Computed values

Formula; Space group; Case; Functional; Volume [Å³/atom]
Rb2LiCdF6; No. 225; +1% isotropic strain within the (001) plane; optB88-vdW; 15.4
GeFBr; No. 12; -; optB88-vdW; 23.8